DFT results

When Ga4As3Sb (I-42m, No. 121) is calculated with optB88-vdW, the computed energy of the lowest unoccupied state relative to the highest occupied state is 0.150 eV.
When a neutral S vacancy (site 1 of 4) in Cd3Hg3S4Se2 (P3m1) (36-atom cell) is calculated with HSE06, the computed energy of the lowest unoccupied state relative to the highest occupied state is 0.997 eV.
We ran HSE06 on As_Te in Hg3Se2Te (Pmm2, No. 25) (1-in-4 replacement) and found that its computed energy of the lowest unoccupied state relative to the highest occupied state is 0.000 eV.
When a neutral Ti vacancy in SrTi2Nb2O6 (P4/mmm) (44-atom cell) is calculated with LDA, the computed energy of the lowest unoccupied state relative to the highest occupied state is 0.000 eV.
We ran DD-RSH-CAM on v_O⁰ (site 3 of 4) in CuI2O6 (P21/m, No. 11) (36-site supercell) and found that its computed energy of the lowest unoccupied state relative to the highest occupied state is 3.644 eV, its total spin magnetic moment of the cell is 4 μ_B and its max. atomic spin moment ms is 0.892 μ_B.
When Ge substituting for Al in WAlO4 (C2/m) (1 in 6) is calculated with HSE06, the computed energy of the lowest unoccupied state relative to the highest occupied state is 1.083 eV and the max. atomic spin moment ms is 0.244 μ_B.
When v_Sb⁰ in Al3GaAs2Sb2 (P-4m2, No. 115) (32-site supercell) is calculated with r2SCAN+D3(BJ)-ATM, the computed energy of the lowest unoccupied state relative to the highest occupied state is 0.000 eV.
We ran HISS on a neutral La vacancy (7-fold site) in La3SbO7 (Cmcm) (44-atom cell) and found that its computed energy of the lowest unoccupied state relative to the highest occupied state is 2.941 eV, its total spin magnetic moment of the cell is 3 μ_B and its max. atomic spin moment ms is 0.911 μ_B.
When Hg4Cd2S3Se3 (Cm, No. 8) is calculated with r2SCAN, the computed energy of the lowest unoccupied state relative to the highest occupied state is 0.058 eV.
When Cl_Se (next to 6 Pb) in Sn2Pb3Se2Te3 (R3m, No. 160) (x_Cl = 16.7%) is calculated with HSE06, the computed energy of the lowest unoccupied state relative to the highest occupied state is 0.000 eV.
We ran HSE12s on La_Ba in OsBa2HO6 (Cm, No. 8) (1-in-10 replacement) (remark: not the ground state) and found that its computed energy of the lowest unoccupied state relative to the highest occupied state is 1.300 eV, its total spin magnetic moment of the cell is 6 μ_B and its max. atomic spin moment ms is 0.988 μ_B.
When a neutral Li interstitial in ThFe4P12 (Im-3) (34-atom cell) is calculated with PBEsol+U, the computed energy of the lowest unoccupied state relative to the highest occupied state is 0.000 eV.
We ran HSE06 on Mn_Si in modified spinel Zn2SiO4 (1-in-4 replacement) and found that its computed energy of the lowest unoccupied state relative to the highest occupied state is 2.145 eV, its total spin magnetic moment of the cell is 3 μ_B and its max. atomic spin moment ms is 2.850 μ_B.
When Ga7As6Sb (I-4m2, No. 119) is calculated with PBEsol, the computed energy of the lowest unoccupied state relative to the highest occupied state is 0.158 eV.
When tetragonal double perovskite AuAgCs2Cl6 is calculated with r2SCAN0, the computed energy of the lowest unoccupied state relative to the highest occupied state is 2.302 eV.
We ran r2SCAN on Mo_i⁰ in MoWS3Te (R3m, No. 160) (24-site supercell) and found that its computed energy of the lowest unoccupied state relative to the highest occupied state is 0.000 eV.
We ran optB86b-vdW on a neutral vanadium-on-Ta antisite (site 2 of 2) in VTa3N4 (P-6m2, No. 187) (32-site supercell) and found that its computed energy of the lowest unoccupied state relative to the highest occupied state is 0.000 eV.
We ran r2SCAN0 on I_S (site 2 of 2) in SnCdK2S4 (C2, No. 5) (x_I = 6.25%) and found that its computed energy of the lowest unoccupied state relative to the highest occupied state is 2.039 eV, its total spin magnetic moment of the cell is 1 μ_B and its max. atomic spin moment ms is 0.267 μ_B.
We ran r2SCAN+D3(BJ) on Sb substituting for Se (site 3 of 3) in Hf3Sn2S7Se3 (P3m1) (1 in 9) and found that its computed energy of the lowest unoccupied state relative to the highest occupied state is 0.000 eV.
When Cl_S (site 1 of 4) in Cr5CsS8 (C2/m, No. 12) (x_Cl = 6.25%) is calculated with r2SCAN0 (remark: not the ground state; doubtful: the k-mesh, or the interpolation on it, may be too coarse), the computed energy of the lowest unoccupied state relative to the highest occupied state is 0.915 eV.
When Mo_Li⁰ (site 1 of 2) in MoLiS2 (P-1, No. 2) (32-site supercell) is calculated with AM05, the computed energy of the lowest unoccupied state relative to the highest occupied state is 0.031 eV.
We ran HSE06 on BaAg2GeSeTe3 (P1) and found that its computed energy of the lowest unoccupied state relative to the highest occupied state is 0.691 eV.
When Fe_Ag in orthorhombic AgCNS (Pnnm, No. 58) (1-in-8 replacement) is calculated with AM05, the computed energy of the lowest unoccupied state relative to the highest occupied state is 0.516 eV.
We ran HSE06 on Se_As (site 7 of 8) in GaIn2BAs4 (Pm, No. 6) (1-in-16 replacement) and found that its computed energy of the lowest unoccupied state relative to the highest occupied state is 0.000 eV.